Within r²SCAN, YSe (space group P63/mmc) is found to have an energy by which FM order is favored over the best competing order of -16.5 meV per magnetic atom. Rb4MgMoN4 (space group #23) was studied in HSE, where its calculated minimum vertical gap between the valence and conduction bands equals 3.05 eV.